YAl in Pm-3m (r2SCAN structure) was studied in HSE06 + Boltzmann transport with a constant mean free path (remark: the same calculation in r2SCAN missed its lab check), where its ordinary low-field Hall coefficient RH at 295 K (negative for electrons) equals -4.35 ×10⁻¹⁰ m³/C.
Within r2SCAN, Ge on C's site in C in Fd-3m (charge 0) (remark: such values missed their lab check) is found to have an initial-state C 1s core-level binding-energy shift relative to the perfect crystal, averaged over 4 atoms 1.8 Å from the defect center of -1.05 eV, an initial-state C 1s core-level binding-energy shift relative to the perfect crystal, averaged over 11 atoms 2.6 Å from the defect center of 0.07 eV and an initial-state C 1s core-level binding-energy shift relative to the perfect crystal, averaged over 4 atoms 3.0 Å from the defect center of 0.11 eV.
the scission of a free S₂Cl₂ molecule yielding two separate SCl fragments (parent molecule: disulfur dichloride) was studied in ωB97M-V//ωB97X-D3(BJ) (remark: not checked against measurements), where its bond dissociation energy at 0 K equals 2.62 eV.
Bis(cyclopentadienyl)dimethylhafnium adsorbed on a full inhibitor layer of acetic acid (bound by AcOH + NH2* → C2H3O2* + NH3; 4.3 per nm²) on amorphous Si₃N₄ with surface densities of 4.3 NH₂ and 4.3 NH per nm² (1.16 nm² cell) was studied in transition-state theory on HSE06-D3(BJ)//r²SCAN+rVV10 (remark: not checked against measurements; one patch of a glass that a learned potential made; the slab has a lower form; with estimated vibrations), where its Arrhenius parameter Ea of molecular desorption at 250 °C equals 0.79 eV, its log10 of the first-order rate constant for molecular desorption in s⁻¹ at 150 °C equals 8.4, its log10 of the first-order rate constant for molecular desorption in s⁻¹ at 250 °C equals 10.2 and its log10 of the first-order rate constant for molecular desorption in s⁻¹ at 350 °C equals 11.4.